DFT results

| Crystal | Space group | System | Method | Remark | Result |
|---|---|---|---|---|---|
| ZrTi3V2Si6 | Pm | neutral Si-on-Ti antisite (next to 8 Si and 4 Ti), 24-atom cell | PBEsol | - | N(E) within ~0.4 eV of EF 0.657 states/eV per atom |
| Ga2V2O7 | C2/m | (110) surface, 14.6 Å film | r2SCAN | - | specific surface energy 0.78 J/m² |
| Ta5C2N3 | Cm | Nb substituting for Ta (site 5 of 5), 1 in 15 | HSE06 | - | N(E) within ~0.4 eV of EF 0.379 states/eV per atom |
| (100) NaNpCO5 surface | Pmn21 | 7.3 Å film | PBEsol | - | total magnetic moment per atom 0.25 Bohr magnetons per atom |
| L21 NdCu2In | - | - | HSE06 | - | calculated band gap 0.00 eV |
| Ga6Al2P5Sb3 | R3m | - | PBEsol | - | calculated gap between the highest occupied and lowest unoccupied levels 0.000 eV |
| ordered NaNbSe1.5S0.5 | P3m1 | neutral v_S center, 32-atom cell, from the pure elements | LDA | doubtful: it includes the strain energy of another functional's geometry | energy of formation 4.46 eV |
| Mg3GeSi4N8 | C2 | neutral v_Si center (site 1 of 3), 32-atom cell | HSE06 | - | average outward displacement of the defect's nearest neighbors 0.252 Å; largest atomic shift in the host crystal 0.390 Å |
| Mg-Pd compound MgPd8 | I4/mmm | (100) facet, 8.2 Å film | EAM (force field) | - | specific surface energy 1.74 J/m² |
| ordered Ta0.5Nb0.5N | P-62m | - | PET-OMat-S (machine-learned potential) | without LO-TO splitting | highest-frequency Γ mode without LO–TO splitting 648 cm^-1 |
| Hg8SeTe7 | P-42m | - | PBEsol | - | Hill-averaged shear modulus GH 13.92 GPa; isotropic Young's modulus in the Voigt–Reuss–Hill (VRH) scheme 37.69 GPa; C11 53.55 GPa; C12 37.91 GPa; C13 37.86 GPa |
| (010) Mo3GeSi5 surface | Imm2 | 14.4 Å film | r2SCAN | - | N(E) within ~0.2 eV of EF 0.404 states/eV per atom |